Calculated properties

Calculations on an Ag-for-Mg substitution (Ag_Mg) in alpha-dimagnesium tricarbide (1 out of 16) with DSH (remark: doubtful: a hybrid seldom loses a moment, so this one has probably kept a false state from its start) yield a calculated largest gap near E_F of 2.216 eV, a calculated energy gap between occupied and unoccupied states of 0.000 eV, a total magnetic moment per cell of 0.000 μB and a max. atomic spin moment m_s of 0.000 μB.
Calculations on a neutral Ga-on-B antisite in In2GaBAs4 (Pmm2) (32-atom cell) with r²SCAN+D3(BJ) yield a calculated largest gap near E_F of 0.405 eV and a calculated energy gap between occupied and unoccupied states of 0.405 eV.